Compound, Space group, System, Functional, Remark, Surface energy [J/m2]
monoclinic ZnWO4, "P21/c, #14", "(001)-oriented surface, d_slab = 5.1 Å", r2SCAN+rVV10, -, 1.0
monoclinic Ag4Cu3, "C2/m, #12", "(001)-oriented surface, d_slab = 7.5 Å", SevenNet-0 (machine-learned potential), -, 0.8
orthorhombic Nb8Fe, "Fmmm, #69", "(010)-oriented surface, d_slab = 4.8 Å", MACE-MPA-0 (machine-learned potential), -, 2.3
LaRuGe3, I4mm, "(100) surface, 8.8 Å film", r2SCAN+SOC, doubtful: it includes the strain energy of another functional's geometry, 1.2
trigonal SrMgZn2Ge2, "P-3m1, #164", "(11-20)-oriented surface, d_slab = 6.4 Å", PBEsol, -, 0.8
tetragonal Sc2Cu2Bi, "P4/mbm, #127", "(101)-oriented surface, d_slab = 6.7 Å", MACE-MPA-0 (machine-learned potential), -, 1.0
rhombohedral Bi2AsTe, "R-3m, #166", "(10-10)-oriented surface, d_slab = 3.9 Å", r2SCAN, -, 0.4
tetragonal GaBi2, "I4/mmm, #139", "(100)-oriented surface, d_slab = 9.3 Å", HSE06, doubtful: it includes the strain energy of another functional's geometry, 0.4
hexagonal Ca2VIr3, "P63/mmc, #194", "(10-10)-oriented surface, d_slab = 9.5 Å", r2SCAN, -, 1.6
cubic Li2O, "Fm-3m, #225", "(311)-oriented surface, d_slab = 18.0 Å", HSE06, -, 1.6
monoclinic La2WMoC3, "Cm, #8", "(010)-oriented surface, d_slab = 8.5 Å", r2SCAN, -, 1.6
orthorhombic ScNb2B4, "Immm, #71", "(010)-oriented surface, d_slab = 5.0 Å", r2SCAN+rVV10, -, 4.1
Mg5Hf3, P4/mmm, "(110) surface, 6.6 Å film", PET-OMat-S (machine-learned potential), -, 1.1
orthorhombic RbCa2Cl5, "Immm, #71", "(100)-oriented surface, d_slab = 4.2 Å", r2SCAN, -, 0.2
cubic TiVFeCo, "F-43m, #216", "(110)-oriented surface, d_slab = 4.1 Å", r2SCAN, doubtful, 2.2
monoclinic Na2CN2, "C2/m, #12", "(010)-oriented surface, d_slab = 9.9 Å", r2SCAN+rVV10, doubtful: it includes the strain energy of another functional's geometry, 0.4
orthorhombic SrZn3, "Pmmn, #59", "(100)-oriented surface, d_slab = 10.7 Å", HSE06, doubtful: it includes the strain energy of another functional's geometry, 0.8
trigonal Sc2C, "P-3m1, #164", "(11-20)-oriented surface, d_slab = 8.2 Å", HSEsol, doubtful: it includes the strain energy of another functional's geometry, 1.8
monoclinic Ba2AgCu, "P21/m, #11", "(010)-oriented surface, d_slab = 9.3 Å", PBEsol, -, 0.5
trigonal HfTiAsP, "P-3m1, #164", "(11-20)-oriented surface, d_slab = 7.2 Å", HSE06, doubtful: it includes the strain energy of another functional's geometry, 1.8
cubic MnCoPtGa, "F-43m, #216", "(110)-oriented surface, d_slab = 8.4 Å", MS1, doubtful: it includes the strain energy of another functional's geometry, 1.9
orthorhombic BaZnCl4, "Pbcn, #60", "(001)-oriented surface, d_slab = 3.4 Å", HSE12, doubtful: it includes the strain energy of another functional's geometry, 0.2
RbTlS, C2/m, "(110) surface, 4.2 Å film", PBEsol, -, 0.2
tetragonal Sc2RuSn, "P4/mmm, #123", "(110)-oriented surface, d_slab = 6.8 Å", PBEsol, -, 1.5